r²SCAN gives trigonal CaGa₂Pd₂Sc in P3̄m1 an average partial charge on calcium by Bader partitioning of 1.43 e, an average partial charge on scandium by Bader partitioning of 1.60 e, an average partial charge on palladium by Bader partitioning of -1.27 e and an average partial charge on gallium by Bader partitioning of -0.24 e.